Within DFT (PBEsol), wurtzite AlN with Y on 41.7% of the cation sites (stress-free, one quasi-random Al28Y20N48 cell, uniform polarization reversal through the layered hexagonal structure) (remark: not checked against measurements) is found to have a ferroelectric switching energy barrier of 124.2 meV per formula unit and an E_reversed − E_initial (dopants fixed in place) of -8.7 meV per formula unit.

C2H2* → CHC* + H* on I-precovered Al/Ni-terminated NiAl(110) (3.2 I/nm²) (supercell area of 0.94 nm²) was studied in harmonic transition-state theory on rev-vdW-DF2 (remark: this method missed its lab check on clean surfaces' barriers; the barrier may be too high, as the path starts above the reactants' lowest state; any barrier to entering the layer is left out), where its log10 of the reactive uptake coefficient at 300 °C, excluding site blocking by the layer equals 0.0.

gaseous MoO(OMe)2⁺ (doublet, cation of: dimethoxooxomolybdenum) was studied in ωB97X-D3(BJ), where its smallest molybdenum–oxygen internuclear separation (central atom to ligand) equals 1.641 angstrom, its max. central atom-ligand distance d(Mo-O) equals 1.785 angstrom, its smallest oxygen–molybdenum–oxygen angle equals 114 ° and its widest O–Mo–O angle equals 120 °.

Cd on Hf's site in monoclinic HfO2 (P21/c) (net spin 1 μB at charge -1 and 0 μB at charge -2) was studied in DD-r²SCAN (remark: one charge is never the lowest (negative U); the host also self-traps holes; such values missed their lab check), where its vertical emission energy for recombination of a valence band hole with the defect in charge state -2 equals 0.51 eV and its vertical hole photoionization energy of the defect in charge state -1 equals 2.92 eV.

Within r²SCAN ΔSCF, a Zn atom (neighbours O at 1.91, 1.92 and 1.95 Å; H at 1.66 Å; nearest metal Zn at 2.81 Å; 1.66 Å from the defect) at an O vacancy holding two H (charge 0; as two H on metals; the missing O was bonded to 2 Ga and 1 Zn; nearest metals Ga at 1.8 Å, Zn at 2.0 Å, Zn at 2.5 Å, Zn at 2.6 Å and Zn at 3.5 Å) in gallium zinc oxide (amorphous, 1 Ga per 2 Zn) (remark: not checked against measurements; a learned potential made the glass; includes a lasting rearrangement of the glass) is found to have a Zn 2p XPS binding energy shift vs. the mean over Zn atoms in the defect-free film of -0.30 eV.

the dissociative attachment of a free electron to SiF4 (gas phase, products SiF3⁻ and F) was studied in CCSD(T)//ωB97X-D3(BJ) (remark: not checked against measurements), where its thermochemical threshold Eth(0 K) equals 4.71 eV.

The reaction HfCl4 → HfCl3* + Cl* at a full inhibitor layer of bis(dimethylamino)dimethylsilane (bound by SiMe2(NMe2)2 + H* → SiC4H12N* + C2H7N; 1.4 per nm²) on Cu2O(100) with 5.6 bridging OH/nm² (model of native copper oxide) (surface cell area 1.43 nm²) was studied in HSE06-D3(BJ)//r²SCAN+rVV10 (remark: not checked against measurements; in the adsorbed product the ligand only bridges to the surface), where its reaction energy from the separated reactants to the adsorbed products equals -1.30 eV.

One CH4 molecule in hydrogenated amorphous silicon carbonitride (SiCN:H) with 21% H (modelled as Si46N32C26H28) (at one cell's lowest site, centred 2.46 Å from the nearest atom of the undisturbed glass, closest contact H to H 2.21 Å, at rest) was studied in r²SCAN+rVV10 (remark: the glass is a bond-switching model; for the intact gas, which may also react with the glass), where its 13th highest guest harmonic frequency in the frozen-host approximation equals 130 cm⁻¹ and its 14th highest guest harmonic frequency in the frozen-host approximation equals 100 cm⁻¹.